## ordered Mg0.125Cd0.125Zn0.75O in Cm, monoclinic
SevenNet-0 (machine-learned potential) results
cell volume per atom: 12.9 A^3/atom

## ordered Ta0.5Nb0.5WSi4(010) surface in Cmm2, orthorhombic, 8.0 Å thick
PBEsol results
E_surf: 2.41 J/m²